{"formula": "MgZr2O5", "sg": "Cmcm", "case": "(001) surface, ending in MgO over O, from the bulk band edges", "xc": "HSE06", "electron affinity [eV]": 0.7}